Computed values

reaction of SiH(GeH3)2–GeH3 (model compound for SiGe) with HF and the H3O⁺ ion that cleaves the Si–Ge linkage in water, reactants plus 3 explicit H2O, preformed etchant complex conc. 1 M, direct non-adduct route
functional: r2SCAN-D4/SMD//B3LYP-D4
remark: this method missed its lab check
ΔG of the reactant complex vs. separated reactants (25 °C): 32.6 kJ mol⁻¹
free-energy barrier from the separated reactants at 25 °C for forming Si–F and breaking Si–Ge with 3 H transfers: 138.6 kJ mol⁻¹
relative free energy of the product complex (PC) at 25 °C, with the sum of the isolated reactants set to zero: -19.3 kJ mol⁻¹

breaking of the Ga-As bond in a cluster model of GaAs, Ga(OH)2(H2O)-AsH2, on reaction with HF in the aqueous phase, 4 additional explicit H₂O, etchant at 1 mol L⁻¹, path starting with binding of the new group at the metal center
functional: ωB97M-V/C-PCM//B3LYP-D4
remark: this method missed its lab check; includes the metal's uptake of water; the metal may hold too few waters
ΔG of the reactant complex vs. separated reactants (25 °C): -9.0 kJ mol⁻¹
G(TS1) − G(separated reactants) for Ga–F formation at 25 °C: 9.8 kJ mol⁻¹
relative Gibbs energy of intermediate 1 (bond intact, new group other than H2O on the metal center, 25 °C, separated reactants = 0): -38.1 kJ mol⁻¹
ΔG of TS2 vs. separated reactants (H transfer, 25 °C): 53.4 kJ mol⁻¹
Gibbs free energy change at 25 °C from the separated reactants to the second intermediate, with the bond intact and a new non-water ligand on the metal center: 5.2 kJ mol⁻¹
relative free energy of the product complex (PC) at 25 °C, with the sum of the isolated reactants set to zero: -12.4 kJ mol⁻¹

the aqueous cleavage of the Si-H bond of Si(CH3)3-H (a cluster model of hydrogen-rich SiC or SiCO) by water, 3 further explicit waters, in pure water, direct path with no adduct
functional: ωB97M-V/SMD//B3LYP-D4
remark: this method missed its lab check
ΔG of the reactant complex vs. separated reactants (25 °C): 20.4 kJ mol⁻¹
free energy ΔG at 25 °C of the first activated complex, in which Si-O forms as Si-H breaks, taking the separated reactants as zero: 155.6 kJ mol⁻¹
relative Gibbs energy ΔG of the intermediate (bond cleaved, incoming group bound to the central atom, 25 °C, separated reactants as zero): 147.1 kJ mol⁻¹
ΔG of TS2 vs. separated reactants (H transfer, 25 °C): 164.2 kJ mol⁻¹
relative free energy of the product complex (PC) at 25 °C, with the sum of the isolated reactants set to zero: -60.0 kJ mol⁻¹

low-k OSG Si-O scission by HF with H3PO4 (aqueous, cluster model Si(CH3)2(OH)-OSiH3), reactants plus 3 explicit H2O, preformed etchant complex conc. 1 M, associative mechanism
functional: r2SCAN-D4/SMD//B3LYP-D4
remark: this method missed its lab check
ΔG of the reactant complex vs. separated reactants (25 °C): 8.2 kJ mol⁻¹
G(TS1) − ΣG(isolated reactants) at 25 °C (Si–F bond formation and 2 H transfers): 62.8 kJ mol⁻¹
relative Gibbs energy of the intermediate adduct (25 °C, separated reactants taken as zero): 51.1 kJ mol⁻¹
relative Gibbs energy of TS2 at 25 °C (Si-O cleavage and 2 H transfers, separated reactants set to zero): 59.5 kJ mol⁻¹
relative free energy of the product complex (PC) at 25 °C, with the sum of the isolated reactants set to zero: 0.4 kJ mol⁻¹

aqueous cleavage of the Si-H bond of Si-H at a corner of a ten-atom cage cut from silicon and capped with H, as on a (111) face (a cluster model of silicon) by F⁻ with NH4⁺, reactants plus 3 explicit H2O, preformed etchant complex conc. 1 M, associative mechanism
functional: ωB97M-V/SMD//B3LYP-D4
remark: this method missed its lab check
ΔG of the reactant complex vs. separated reactants (25 °C): 29.4 kJ mol⁻¹
relative Gibbs energy of the intermediate adduct (25 °C, separated reactants taken as zero): 55.4 kJ mol⁻¹
Gibbs free energy of TS2 (Si–H bond cleavage with H transfer) relative to the separated reactants at 25 °C: 134.2 kJ mol⁻¹
relative free energy of the product complex (PC) at 25 °C, with the sum of the isolated reactants set to zero: -5.1 kJ mol⁻¹

hydrolysis of the In–As bond in the InAs cluster model In(OH)2(H2O)-AsH2 by H2O in aqueous solution, no additional explicit waters, 1 M etchant, hydrolysis path
functional: LC-ωPBE-D3(BJ)/SMD//B3LYP-D4
remark: this method missed its lab check; includes the metal's uptake of water; the metal may hold too few waters
ΔG of the reactant complex vs. separated reactants (25 °C): 6.4 kJ mol⁻¹
TS1 free energy relative to the separate reactants at 25 °C (2 H transfers): 100.5 kJ mol⁻¹
G_INT − ΣG(isolated reactants) at 25 °C for the intact-bond intermediate with nothing new on the metal apart from water: 42.3 kJ mol⁻¹
relative free energy of the product complex (PC) at 25 °C, with the sum of the isolated reactants set to zero: 59.1 kJ mol⁻¹

the aqueous oxidation of the Si-Ge bond of Si(GeH3)2(OH)-GeH3 (a cluster model of SiGe) by H2O2 with NH3, 3 further explicit waters, etchant at 1 mol/L, its parts already together, multistep oxidation
functional: r2SCAN-D4/SMD//B3LYP-D4
remark: this method missed its lab check
ΔG of the reactant complex vs. separated reactants (25 °C): 6.1 kJ mol⁻¹
G(TS1) − G(separated reactants) for Si–O formation at 25 °C: 61.4 kJ mol⁻¹
relative Gibbs energy of the intermediate adduct (25 °C, separated reactants taken as zero): 23.5 kJ mol⁻¹
ΔG(TS2) vs. separated reactants (Ge–O forming, Si–Ge and O–O breaking, H transfer, 25 °C): 15.4 kJ mol⁻¹
relative free energy of the product complex (PC) at 25 °C, with the sum of the isolated reactants set to zero: -426.5 kJ mol⁻¹

B(NH2)2–NHB(NH2)2 cluster model of boron nitride with its B–N bond cleaved by H3PO4 in aqueous solution, with 3 extra explicit water molecules and 1 M etchant, via an associative route
functional: LC-ωPBE-D3(BJ)/SMD//B3LYP-D4
remark: this method missed its lab check
ΔG of the reactant complex vs. separated reactants (25 °C): -2.8 kJ mol⁻¹
Gibbs energy of activation for TS1 measured from the separated reactants (B-O formation and H transfer, 25 °C): 20.9 kJ mol⁻¹
free-energy difference at 25 °C (first intermediate, an adduct, minus separated reactants): -63.7 kJ mol⁻¹
ΔG of TS2 vs. separated reactants (H transfer, 25 °C): -51.4 kJ mol⁻¹
Gibbs free energy of the second intermediate (adduct) relative to the separated reactants at 25 °C: -54.0 kJ mol⁻¹
TS3 free energy referenced to the free reactants (H transfer, 25 °C): -47.2 kJ mol⁻¹

splitting of the silicon–bromine bond of Si(SiH3)3–Br (a cluster mimicking silicon etched with a halogen) by OH⁻ in water, microsolvated by 4 additional H2O, c(etchant) = 1 mol/L, direct path without an adduct
functional: r2SCAN-D4/SMD//B3LYP-D4
remark: this method missed its lab check
ΔG of the reactant complex vs. separated reactants (25 °C): 31.2 kJ mol⁻¹
relative free energy of the product complex (PC) at 25 °C, with the sum of the isolated reactants set to zero: -85.3 kJ mol⁻¹

oxidative attack of H2O2 on the Si–Ge bond of the SiH2(GeH3)–GeH3 cluster model of SiGe in water, 1 further explicit water, etchant at 1 mol/L, one-step oxidation
functional: PBE0-D3(BJ)/SMD//B3LYP-D4
remark: this method missed its lab check
ΔG of the reactant complex vs. separated reactants (25 °C): 25.8 kJ mol⁻¹
free energy of activation (ΔG‡) measured from the separate reactants for rupture of the Si-Ge and O-O bonds to give new Si-O and Ge-O bonds at 25 °C: 142.2 kJ mol⁻¹
relative free energy of the product complex (PC) at 25 °C, with the sum of the isolated reactants set to zero: -379.5 kJ mol⁻¹

the aqueous cleavage of the Ge-N bond of GeF3-NH2 (a cluster model of the oxidised surface of a nitride of Ge) by F⁻, 3 further explicit waters, etchant at 1 mol/L, associative path
functional: LC-ωPBE-D3(BJ)/SMD//B3LYP-D4
remark: this method missed its lab check
ΔG of the reactant complex vs. separated reactants (25 °C): 31.2 kJ mol⁻¹
free-energy difference at 25 °C (first intermediate, an adduct, minus separated reactants): -8.6 kJ mol⁻¹
ΔG(separated reactants → TS2) at 25 °C with 2 H transfers in TS2: 6.0 kJ mol⁻¹
Gibbs free energy of the second intermediate (adduct) relative to the separated reactants at 25 °C: -30.9 kJ mol⁻¹
Gibbs free energy of TS3 (2 H transfers) relative to the separated reactants at 25 °C: -25.9 kJ mol⁻¹
Int3 adduct free energy vs. free reactants (25 °C): -43.8 kJ mol⁻¹

cleavage of the Ti-O bond in TiF3-OSi(OH)3 (a model cluster for Ti silicate) by aqueous H3PO4, 3 additional explicit H₂O, etchant at 1 mol L⁻¹, path starting with binding of the new group at the metal center
functional: ωB97M-V/SMD//B3LYP-D4
remark: this method missed its lab check; includes the metal's uptake of water; the metal may hold too few waters; forms with a further bridge, which can be much lower, were left out
ΔG of the reactant complex vs. separated reactants (25 °C): -39.2 kJ mol⁻¹
G(TS1) − G(separated reactants) for Ti–O formation at 25 °C: -9.8 kJ mol⁻¹
relative Gibbs energy of intermediate 1 (bond intact, new group other than H2O on the metal center, 25 °C, separated reactants = 0): -53.0 kJ mol⁻¹
ΔG of TS2 vs. separated reactants (H transfer, 25 °C): -30.4 kJ mol⁻¹
Gibbs free energy change at 25 °C from the separated reactants to the second intermediate, with the bond intact and a new non-water ligand on the metal center: -35.4 kJ mol⁻¹
ΔG(separated reactants → Ti-O cleavage TS3) at 25 °C: 0.6 kJ mol⁻¹